diffusion of C along the coincidence interface between Ir(111) and Ti-terminated TiN(111), surface cell ratio 16:13, misorientation 13.9°, ε1 = 0.8% and ε2 = 0.8% in TiN by DFT (r2SCAN) (remark: this method missed its lab check; an idealized interface; metastable, as the host can rebuild around the defect) → energy of the substitutional C above the most stable state of C there 2.37 eV